First-principles data

Compound & Space group & Method & Remark & Result \\
\hline
NaLiSe & P4/nmm, tetragonal & PET-OMAD-S (machine-learned potential) & - & elastic stiffness constant C44 21.12 GPa; Poisson's ratio ν_H in the Hill approximation 0.230; longitudinal sound velocity v_l (polycrystalline) 4.392 km/s; transverse sound velocity v_t of the polycrystalline aggregate 2.600 km/s; θ_D^el 317.3 K \\
InGaSe₂ & R3m, rhombohedral & PET-OMAD-S (machine-learned potential) & without LO-TO splitting & highest Γ-point phonon frequency 194 cm⁻¹ \\